First-principles data

Within PBEsol, trigonal GeSi2 (P-3m1) (+2% (0001) biaxial strain, out-of-plane dimension fixed) (remark: without LO-TO splitting) is found to have a highest-frequency Γ mode without LO–TO splitting of 476 cm^-1.